Calculated properties

With DFT-r2SCAN, we obtain for Y5SiS4 in I4/m (spin-orbit: if heavy) a ρ(300 K) for 8 nm × 8 nm wire (r2SCAN, SOC-corrected where applicable) of 31.4 micro-ohm cm.

With DFT-r2SCAN, we obtain for ScMgAl2 in P42/mmc a ρ(300 K) for 8 nm × 8 nm wire (r2SCAN, SOC-corrected where applicable) of 25.4 micro-ohm cm, an electron Drude lifetime τ_D at T = 300 K from r2SCAN, with spin–orbit correction if any of 22.2 fs, a r2SCAN Ziman electron-phonon resistivity at 77 K, SOC-corrected where applicable of 0.99 micro-ohm cm, an unscreened plasma frequency (r2SCAN, spin-orbit corrected where applicable) of 4.67 eV, a phonon-limited TCR at 300 K (r2SCAN, including any SOC correction) of 0.393 % per K and a resistivity along the most resistive direction divided by that along the least resistive (r²SCAN, any spin-orbit correction included) of 1.27.

With DFT-r2SCAN, we obtain for ZrGeAs in P4/nmm (spin-orbit: if heavy) a ρ(300 K) for 8 nm × 8 nm wire (r2SCAN, SOC-corrected where applicable) of 31.8 micro-ohm cm.

Calculations on Ti2CBr2 in P-3m1 (spin-orbit: if heavy) with DFT-r2SCAN yield a ρ(300 K) for 8 nm × 8 nm wire (r2SCAN, SOC-corrected where applicable) of 43.4 micro-ohm cm.

Calculations on Sr2N in R-3m (spin-orbit: if heavy) with DFT-r2SCAN yield a ρ(300 K) for 8 nm × 8 nm wire (r2SCAN, SOC-corrected where applicable) of 28.2 micro-ohm cm.

Calculations on Sc5N4 in R-3m with DFT-r2SCAN yield a ρ(300 K) for 8 nm × 8 nm wire (r2SCAN, SOC-corrected where applicable) of 51.9 micro-ohm cm, an electron Drude lifetime τ_D at T = 300 K from r2SCAN, with spin–orbit correction if any of 21.7 fs, a r2SCAN Ziman electron-phonon resistivity at 77 K, SOC-corrected where applicable of 1.64 micro-ohm cm, an unscreened plasma frequency (r2SCAN, spin-orbit corrected where applicable) of 2.47 eV, a relative temperature coefficient of the electron-phonon resistivity, d(ln ρ)/dT, at 300 K of 0.480 % per K and a resistivity along the most resistive direction divided by that along the least resistive (r²SCAN, any spin-orbit correction included) of 5.38.

Calculations on K5OCl in C2/c with DFT-r2SCAN yield a ρ(300 K) for 8 nm × 8 nm wire (r2SCAN, SOC-corrected where applicable) of 76.3 micro-ohm cm, an electron Drude lifetime τ_D at T = 300 K from r2SCAN, with spin–orbit correction if any of 30.9 fs, a r2SCAN Ziman electron-phonon resistivity at 77 K, SOC-corrected where applicable of 7.03 micro-ohm cm, an unscreened plasma frequency (r2SCAN, spin-orbit corrected where applicable) of 2.10 eV, a phonon-limited TCR at 300 K (r2SCAN, including any SOC correction) of 0.350 % per K and a resistivity along the most resistive direction divided by that along the least resistive (r²SCAN, any spin-orbit correction included) of 5.36.

Calculations on Ti2InC MAX phase (spin-orbit: if heavy) with DFT-r2SCAN yield a ρ(300 K) for 8 nm × 8 nm wire (r2SCAN, SOC-corrected where applicable) of 18.4 micro-ohm cm.

With DFT-r2SCAN, we obtain for Ca2Mg2Zn15 in R-3m (spin-orbit: if heavy) a ρ(300 K) for 8 nm × 8 nm wire (r2SCAN, SOC-corrected where applicable) of 31.0 micro-ohm cm.

With DFT-r2SCAN, we obtain for TiBeSi in Imma (spin-orbit: if heavy) a ρ(300 K) for 8 nm × 8 nm wire (r2SCAN, SOC-corrected where applicable) of 40.8 micro-ohm cm.

Calculations on Ti4C3N in R-3m with DFT-r2SCAN yield a ρ(300 K) for 8 nm × 8 nm wire (r2SCAN, SOC-corrected where applicable) of 30.3 micro-ohm cm, an electron Drude lifetime τ_D at T = 300 K from r2SCAN, with spin–orbit correction if any of 18.1 fs, a r2SCAN Ziman electron-phonon resistivity at 77 K, SOC-corrected where applicable of 0.58 micro-ohm cm, an unscreened plasma frequency (r2SCAN, spin-orbit corrected where applicable) of 4.42 eV, a phonon-limited TCR at 300 K (r2SCAN, including any SOC correction) of 0.522 % per K and a ratio of the resistivity along the least conductive direction to that along the most conductive of 1.67.

With DFT-r2SCAN, we obtain for Sc3Si2B4 in P-62m (spin-orbit: if heavy) a ρ(300 K) for 8 nm × 8 nm wire (r2SCAN, SOC-corrected where applicable) of 24.8 micro-ohm cm.

Calculations on Sc2SeS in R-3m (spin-orbit: if heavy) with DFT-r2SCAN yield a ρ(300 K) for 8 nm × 8 nm wire (r2SCAN, SOC-corrected where applicable) of 52.0 micro-ohm cm.

With DFT-r2SCAN, we obtain for Pd3B2 in R-3c (spin-orbit: if heavy) a ρ(300 K) for 8 nm × 8 nm wire (r2SCAN, SOC-corrected where applicable) of 39.2 micro-ohm cm.

Calculations on NiZnAs in F-43m (spin-orbit: if heavy) with DFT-r2SCAN yield a ρ(300 K) for 8 nm × 8 nm wire (r2SCAN, SOC-corrected where applicable) of 29.0 micro-ohm cm.

With DFT-r2SCAN, we obtain for Sc2InC in P63/mmc (spin-orbit: if heavy) a ρ(300 K) for 8 nm × 8 nm wire (r2SCAN, SOC-corrected where applicable) of 22.2 micro-ohm cm.